Calculated properties

Calculations on RbCoInF6 (No. 15) with r2SCAN+U shifted to the HSE06 gap yield a refractive index at 589 nm (nearly perpendicular to the bc plane) of 1.44, a refractive index at 589 nm (along b) of 1.45 and a refractive index at 589 nm (at 3° from c) of 1.46.
Calculations on Mg3ZrRh4 (R-3m) with r2SCAN meta-GGA yield a reflectance (450 nm) of 51 %, a reflectance (550 nm) of 52 %, a reflectance (633 nm) of 55 % and a reflectance (650 nm) of 57 %.
With r2SCAN+rVV10 shifted to the HSE06 gap, we obtain for BaCa2MgTe4 (No. 63) a refractive index at long wavelengths of 2.42, an electronic permittivity of 5.87, a refractive index at 589 nm of 2.61, a birefringence at long wavelengths of 0.023, a birefringence at 589 nm of 0.011 and an onset of direct absorption at 1 per μm of 2.84 eV.
Calculations on Ta4BSe5 (No. 12) with r2SCAN meta-GGA yield an elastic constant (C11) of 123 GPa, an elastic constant (C12) of 25.9 GPa, an elastic constant (C13) of 24.4 GPa, an elastic constant (C22) of 224 GPa, an elastic constant (C23) of 55.9 GPa and an elastic constant (C33) of 166 GPa.